First-principles data

Pt4Rh3Ru [P4/mmm] was studied in PET-OMAD-S (machine-learned potential) (remark: without LO-TO splitting), where its highest zone-center phonon equals 202 cm⁻¹. CaF6Sr2 [Immm] was studied in optB88-vdW, where its volume equals 16 Å³ per atom. AgCuMgSiSe4 [I-4] was studied in PBEsol, where its electron effective mass equals 0.11 electron masses. Within MACE-MPA-0 (machine-learned potential), SrGaN [P4/nmm] (remark: without LO-TO splitting) is found to have a highest zone-center phonon of 617 cm⁻¹.